rev-vdW-DF2 run on bare monoclinic ZrO2(001), ordered monolayer of the phosphonic acid C10H6F17O3P (R-PO(OH)2 → RPO3H* + H*, R = 1H,1H,2H,2H-perfluorodecyl, H* on a surface anion), 1.86 molecules per nm², 1 per cell (remark: not checked against measurements; the surface may rebuild to a lower form; protons moved, so the layer isn't quite the equation's product; includes a rearrangement of the surface; the reference surface relaxed to a lower form) finished: monolayer formation energy per molecule from the uncoated substrate and the vapor (negative values favorable) = -4.60 eV, area-normalized reaction energy with respect to the uncoated substrate and the vapor (negative values favorable) = -8.6 eV/nm²
r2SCAN+rVV10 on rev-vdW-DF2 geometries run on unfunctionalized AlN(10-10), ordered monolayer of the phosphonic acid C12H27O3P (R-PO(OH)2 → RPO3H* + H*, R = dodecyl, H* on a surface anion), 4.32 molecules per nm², 2 per cell (remark: not checked against measurements; protons moved, so the layer isn't quite the equation's product; the molecules pull a cation off the surface, and may etch it) finished: monolayer formation energy per molecule from the uncoated substrate and the vapor (negative values favorable) = -6.91 eV
r2SCAN+rVV10 on rev-vdW-DF2 geometries run on bare RuO2(110), ordered monolayer of the phosphonic acid C8H19O3P (R-PO(OH)2 → RPO3H* + H*, R = octyl, H* on a surface anion), 2.55 molecules per nm², 1 per cell (remark: not checked against measurements; r2SCAN+rVV10's magnetism here may be an artefact; without spin, though the layer may be magnetic) finished: monolayer formation energy per molecule from the uncoated substrate and the vapor (negative values favorable) = -4.41 eV
rev-vdW-DF2 run on bare (001) surface of the monoclinic polymorph of HfO2, ordered monolayer of the phosphonic acid C7H9O3P (R-PO(OH)2 → RPO3H* + H*, R = benzyl, H* on a surface anion), 3.79 molecules per nm², 2 per cell (remark: not checked against measurements; the surface may rebuild to a lower form; includes a rearrangement of the surface) finished: monolayer formation energy per molecule from the uncoated substrate and the vapor (negative values favorable) = -3.72 eV, area-normalized reaction energy with respect to the uncoated substrate and the vapor (negative values favorable) = -14.1 eV/nm²
optB88-vdW on rev-vdW-DF2 geometries run on Au(111) (clean surface), ordered monolayer of the phosphonic acid C18H39O3P (R-PO(OH)2 → RPO3* + H2, R = octadecyl), 4.58 molecules per nm², 1 per cell (remark: not checked against measurements; without the herringbone reconstruction) finished: monolayer formation energy per molecule from the uncoated substrate and the vapor (negative values favorable) = -0.90 eV
r2SCAN+rVV10 on rev-vdW-DF2 geometries run on bare Mo(110), ordered monolayer of the thiol C11H25NS (R-SH → RS* + ½ H2, R = 11-aminoundecyl), 3.58 molecules per nm², 1 per cell (remark: not checked against measurements) finished: monolayer formation energy per molecule from the uncoated substrate and the vapor (negative values favorable) = -3.66 eV, substrate work function before coating = 4.76 eV
r2SCAN+rVV10 on rev-vdW-DF2 geometries run on bare wurtzite ZnO(10-10), ordered monolayer of the thiol C11H24S (R-SH → RS* + H*, R = undecyl, H* on a surface anion), 4.47 molecules per nm², 3 per cell (remark: not checked against measurements) finished: monolayer formation energy per molecule from the uncoated substrate and the vapor (negative values favorable) = -2.73 eV
rev-vdW-DF2 run on Rh(111) (clean surface), ordered monolayer of the alkyne C14H26 (R-C≡CH → RCC* + ½ H2, R = dodecyl), 5.36 molecules per nm², 1 per cell (remark: not checked against measurements) finished: monolayer formation energy per molecule from the uncoated substrate and the vapor (negative values favorable) = -2.83 eV, area-normalized reaction energy with respect to the uncoated substrate and the vapor (negative values favorable) = -15.2 eV/nm², substrate work function before coating = 5.46 eV
r2SCAN+rVV10 on rev-vdW-DF2 geometries run on bare Co(0001), ordered monolayer of the carboxylic acid C7HF5O2 (R-COOH → RCOO* + ½ H2, R = pentafluorophenyl), 3.81 molecules per nm², 2 per cell (remark: not checked against measurements) finished: monolayer formation energy per molecule from the uncoated substrate and the vapor (negative values favorable) = -1.67 eV, substrate work function before coating = 5.11 eV
optB88-vdW on rev-vdW-DF2 geometries run on Pd(111) (clean surface), ordered monolayer of the amine C18H39N (R-NH2 → RNH2*, R = octadecyl), 5.09 molecules per nm², 1 per cell (remark: not checked against measurements; r2SCAN+rVV10's magnetism here may be an artefact) finished: monolayer formation energy per molecule from the uncoated substrate and the vapor (negative values favorable) = -2.78 eV
BEEF-vdW on rev-vdW-DF2 geometries run on Al(111) (clean surface), ordered monolayer of the thiol C11H24OS (R-SH → RS* + ½ H2, R = 11-hydroxyundecyl), 4.15 molecules per nm², 2 per cell (remark: not checked against measurements; a thicker slab binds a little more weakly) finished: monolayer formation energy per molecule from the uncoated substrate and the vapor (negative values favorable) = -1.83 eV
optB88-vdW on rev-vdW-DF2 geometries run on Ir(111) (clean surface), ordered monolayer of the carboxylic acid C13H23F3O2 (R-COOH → RCOO* + ½ H2, R = 12,12,12-trifluorododecyl), 3.14 molecules per nm², 1 per cell (remark: not checked against measurements; a thicker slab probably binds a little more strongly) finished: monolayer formation energy per molecule from the uncoated substrate and the vapor (negative values favorable) = -2.17 eV
rev-vdW-DF2 run on bare TiC(100), ordered monolayer of the carboxylic acid C5H10O2 (R-COOH → RCOO* + ½ H2, R = butyl), 5.36 molecules per nm², 1 per cell (remark: not checked against measurements) finished: monolayer formation energy per molecule from the uncoated substrate and the vapor (negative values favorable) = -1.22 eV, area-normalized reaction energy with respect to the uncoated substrate and the vapor (negative values favorable) = -6.5 eV/nm², substrate work function before coating = 4.69 eV
r2SCAN+rVV10 on rev-vdW-DF2 geometries run on Cu(100) (clean surface), ordered monolayer of the thiol C11H25NS (R-SH → RS* + ½ H2, R = 11-aminoundecyl), 3.94 molecules per nm², 1 per cell (remark: not checked against measurements; without the metal adatoms that real thiolates bind) finished: monolayer formation energy per molecule from the uncoated substrate and the vapor (negative values favorable) = -2.72 eV
r2SCAN+rVV10 on rev-vdW-DF2 geometries run on bare tetragonal SrTiO3(001), TiO2-ended, ordered monolayer of the sulfonic acid C18H38O3S (R-SO3H → RSO3* + H*, R = octadecyl, H* on a surface anion), 4.95 molecules per nm², 3 per cell (remark: not checked against measurements) finished: monolayer formation energy per molecule from the uncoated substrate and the vapor (negative values favorable) = -3.82 eV
BEEF-vdW on rev-vdW-DF2 geometries run on Nb(110) (clean surface), ordered monolayer of the amine C8H19N (R-NH2 → RNH2*, R = octyl), 5.21 molecules per nm², 2 per cell (remark: not checked against measurements) finished: monolayer formation energy per molecule from the uncoated substrate and the vapor (negative values favorable) = -1.02 eV, substrate work function before coating = 4.68 eV
optB88-vdW on rev-vdW-DF2 geometries run on bare β-Ga2O3(010), ordered monolayer of the amine C10H6F17N (R-NH2 → RNH2*, R = 1H,1H,2H,2H-perfluorodecyl), 1.46 molecules per nm², 1 per cell (remark: not checked against measurements; the uncoated surface has a lower, rebuilt form) finished: monolayer formation energy per molecule from the uncoated substrate and the vapor (negative values favorable) = -3.15 eV
r2SCAN+rVV10 on rev-vdW-DF2 geometries run on unfunctionalized NiAl(110), ordered monolayer of the carboxylic acid C9H18O2 (R-COOH → RCOO* + ½ H2, R = octyl), 4.33 molecules per nm², 1 per cell (remark: not checked against measurements) finished: monolayer formation energy per molecule from the uncoated substrate and the vapor (negative values favorable) = -2.11 eV, substrate work function before coating = 4.90 eV
rev-vdW-DF2 run on Ru(10-10) (clean surface), ordered monolayer of the phosphonic acid C12H27O3P (R-PO(OH)2 → RPO3H* + ½ H2, R = dodecyl), 3.49 molecules per nm², 2 per cell (remark: not checked against measurements) finished: monolayer formation energy per molecule from the uncoated substrate and the vapor (negative values favorable) = -3.26 eV, area-normalized reaction energy with respect to the uncoated substrate and the vapor (negative values favorable) = -11.4 eV/nm², substrate work function before coating = 5.05 eV
optB88-vdW on rev-vdW-DF2 geometries run on Pt(111) (clean surface), ordered monolayer of the phosphonic acid C12H27O3P (R-PO(OH)2 → RPO3H* + ½ H2, R = dodecyl), 4.28 molecules per nm², 2 per cell (remark: not checked against measurements) finished: monolayer formation energy per molecule from the uncoated substrate and the vapor (negative values favorable) = -2.20 eV
rev-vdW-DF2 run on Ag(111) (clean surface), ordered monolayer of the phosphonic acid C4H11O3P (R-PO(OH)2 → RPO3* + H2, R = butyl), 3.47 molecules per nm², 1 per cell (remark: not checked against measurements) finished: monolayer formation energy per molecule from the uncoated substrate and the vapor (negative values favorable) = -0.16 eV, area-normalized reaction energy with respect to the uncoated substrate and the vapor (negative values favorable) = -0.5 eV/nm², substrate work function before coating = 4.76 eV
rev-vdW-DF2 run on unfunctionalized TiN(100), ordered monolayer of the phosphonic acid C11H26NO3P (R-PO(OH)2 → RPO3H* + ½ H2, R = 11-aminoundecyl), 3.2 molecules per nm², 2 per cell (remark: not checked against measurements) finished: monolayer formation energy per molecule from the uncoated substrate and the vapor (negative values favorable) = -3.91 eV, area-normalized reaction energy with respect to the uncoated substrate and the vapor (negative values favorable) = -12.5 eV/nm², substrate work function before coating = 3.18 eV
rev-vdW-DF2 run on bare Ta(110), ordered monolayer of the carboxylic acid C13H23F3O2 (R-COOH → RCOO* + ½ H2, R = 12,12,12-trifluorododecyl), 3.72 molecules per nm², 2 per cell (remark: not checked against measurements; a carboxylate has bent over, and binds through its carbon too) finished: monolayer formation energy per molecule from the uncoated substrate and the vapor (negative values favorable) = -4.48 eV, area-normalized reaction energy with respect to the uncoated substrate and the vapor (negative values favorable) = -16.7 eV/nm²
rev-vdW-DF2 run on unfunctionalized RuAl(110), ordered monolayer of the amine C18H39N (R-NH2 → RNH2*, R = octadecyl), 5.32 molecules per nm², 2 per cell (remark: not checked against measurements; r2SCAN+rVV10's magnetism here may be an artefact) finished: monolayer formation energy per molecule from the uncoated substrate and the vapor (negative values favorable) = -2.36 eV, area-normalized reaction energy with respect to the uncoated substrate and the vapor (negative values favorable) = -12.6 eV/nm², substrate work function before coating = 4.96 eV
r2SCAN+rVV10 on rev-vdW-DF2 geometries run on bare TiO2(110) in the rutile structure, ordered monolayer of the sulfonic acid C6H6O3S (R-SO3H → RSO3* + H*, R = phenyl, H* on a surface anion), 3.49 molecules per nm², 2 per cell (remark: not checked against measurements; sensitive to the slab's thickness) finished: monolayer formation energy per molecule from the uncoated substrate and the vapor (negative values favorable) = -2.44 eV
BEEF-vdW on rev-vdW-DF2 geometries run on bare SnO2(110) in the rutile structure, ordered monolayer of the sulfonic acid C6H6O3S (R-SO3H → RSO3* + H*, R = phenyl, H* on a surface anion), 3.11 molecules per nm², 2 per cell (remark: not checked against measurements; sensitive to the slab's thickness) finished: monolayer formation energy per molecule from the uncoated substrate and the vapor (negative values favorable) = -2.46 eV
BEEF-vdW on rev-vdW-DF2 geometries run on α-Al2O3(0001) (hydroxylated, 15.3 μ-OH/nm²), ordered monolayer of the aminosilane C10H12F5NSi (O-H* + R-SiMe2(NMe2) → O-SiMe2R* + HNMe2, R = pentafluorophenyl), 2.04 molecules per nm², 2 per cell (remark: not checked against measurements) finished: monolayer formation energy per molecule from the uncoated substrate and the vapor (negative values favorable) = -0.24 eV
rev-vdW-DF2 run on bare CoSi2(111), ending in a Si-Co-Si trilayer, ordered monolayer of the amine C10H6F17N (R-NH2 → RNH2*, R = 1H,1H,2H,2H-perfluorodecyl), 2.73 molecules per nm², 1 per cell (remark: not checked against measurements) finished: monolayer formation energy per molecule from the uncoated substrate and the vapor (negative values favorable) = -1.60 eV, area-normalized reaction energy with respect to the uncoated substrate and the vapor (negative values favorable) = -4.4 eV/nm², substrate work function before coating = 5.31 eV
rev-vdW-DF2 run on unfunctionalized GaN(10-10), ordered monolayer of the thiol C11H24OS (R-SH → RS* + H*, R = 11-hydroxyundecyl, H* on a surface anion), 2.43 molecules per nm², 2 per cell (remark: not checked against measurements) finished: monolayer formation energy per molecule from the uncoated substrate and the vapor (negative values favorable) = -3.56 eV, area-normalized reaction energy with respect to the uncoated substrate and the vapor (negative values favorable) = -8.7 eV/nm²
rev-vdW-DF2 run on bare hexagonal La2O3(0001), ordered monolayer of the alcohol C4H10O (R-OH → RO* + H*, R = butyl, H* on a surface anion), 3.74 molecules per nm², 2 per cell (remark: not checked against measurements; includes a rearrangement of the surface) finished: monolayer formation energy per molecule from the uncoated substrate and the vapor (negative values favorable) = -1.43 eV, area-normalized reaction energy with respect to the uncoated substrate and the vapor (negative values favorable) = -5.3 eV/nm²
optB88-vdW on rev-vdW-DF2 geometries run on bare (001) surface of the monoclinic polymorph of WO3, ordered monolayer of the phosphonic acid C11H26NO3P (R-PO(OH)2 → RPO3H* + H*, R = 11-aminoundecyl, H* on a surface anion), 3.69 molecules per nm², 2 per cell (remark: not checked against measurements; protons moved, so the layer isn't quite the equation's product) finished: monolayer formation energy per molecule from the uncoated substrate and the vapor (negative values favorable) = -3.36 eV
BEEF-vdW on rev-vdW-DF2 geometries run on bare rutile GeO2(110), ordered monolayer of the phosphonic acid C6H7O3P (R-PO(OH)2 → RPO3H* + H*, R = phenyl, H* on a surface anion), 2.8 molecules per nm², 1 per cell (remark: not checked against measurements; sensitive to the slab's thickness) finished: monolayer formation energy per molecule from the uncoated substrate and the vapor (negative values favorable) = -2.51 eV